The point defect P_O in iridium oxide (IrO2) (Pa-3, no. 205) (site fraction 1/16) was studied in HSE06, where its substitution energy equals 1.05 eV.
Within rVV10, the point defect Bi_Ta (site 1 of 2) in 4H(b)-tantalum diselenide (site fraction 1/16) (remark: doubtful: the cells may differ in a second way, such as a distortion that only some of them made, so their differences needn't come from the stated change) is found to have a substitution energy of 2.93 eV.
The point defect Rh_W in wolframite-type magnesium tungstate (site fraction 1/8) was studied in r²SCAN+rVV10 (remark: doubtful: it includes the strain energy of another functional's geometry), where its substitution energy equals 8.34 eV.
Within MACE-MPA-0 (machine-learned potential), the point defect Y_Mo in beta-molybdenum digermanide (site fraction 1/9) is found to have a substitution energy of 0.20 eV.
The point defect Ce_Nb in lithium niobite (LiNbO2) (site fraction 1/8) was studied in PET-OMat-S+D3(BJ) (machine-learned potential), where its substitution energy equals 1.08 eV.
The point defect Mg_Al (site 3 of 3) in In2Ga2Al3N7 (Cm, no. 8) (site fraction 1/6) was studied in r²SCAN+D3(BJ)-ATM, where its substitution energy equals 3.13 eV.
Within optPBE-vdW, the point defect I_S (site 5 of 10) in ordered W0.8Mo0.2S2 (R3m, no. 160) (site fraction 1/30) (remark: doubtful: it includes the strain energy of another functional's geometry) is found to have a substitution energy of 2.01 eV.
Within r2SCAN, the point defect Mn_Al (next to 1 C and 3 N) in Al6C3N2 (R-3m, no. 166) (site fraction 1/24) is found to have a substitution energy of 2.04 eV.
Within r²SCAN+rVV10, the point defect Fe_W in TiNbWAl5 (P4/mmm, no. 123) (site fraction 1/4) is found to have a substitution energy of -0.78 eV.
Within HSE06, the point defect As_Te (site 2 of 2) in Cd7S2Se3Te2 (Cm, no. 8) (site fraction 1/6) (remark: doubtful: it includes the strain energy of another functional's geometry) is found to have a substitution energy of 1.59 eV.
Within PET-OMAD-S (machine-learned potential), the point defect Ta_Zr in Zr2IrNi3Si4 (P-4m2, no. 115) (site fraction 1/8) is found to have a substitution energy of 1.80 eV.
Within MACE-MPA-0 (machine-learned potential), the point defect Al_Ti in L12 TiRh3 (site fraction 1/8) is found to have a substitution energy of 0.52 eV.